First-principles data

Q: What does r2SCAN+rVV10 give for a 2D slab of ordered Sn0.5Ge0.5Se0.5Te0.5 [Pm] (number of layers: 1) (remark: doubtful)?
A: The electron affinity is 4.13 eV.

Q: What does DFT-LDA give for the point defect Pb_Bi in rhombohedral BiAlO3 [R3c] (1 out of 8)?
A: The computed widest gap near the Fermi level is 2.217 eV and the computed gap between filled and empty levels is 0.000 eV.